According to BLYP, an ordered InAs0.5P0.5(11-20) slab (P3m1, no. 156) (slab thickness = 4.2 Å) has a valence band maximum below the vacuum level of 5.17 eV. According to PBE, the (010) surface of GeSnO4 (Cmmm) (6.6 Å film) has a valence band maximum below the vacuum level of 7.68 eV.